NdOCl(001)/GaAs(100)
functional: r2SCAN+rVV10
work of separation per unit area: 0.527 J m-2
shortest interfacial contact distance: 2.79 Å
interface dipole potential: -0.0912 eV

MgAu(110)/BaSi2O5(100), lattice match 2
functional: r2SCAN+rVV10
remark: this method failed a lab check: work of separation
work of separation per unit area: 0.650 J m-2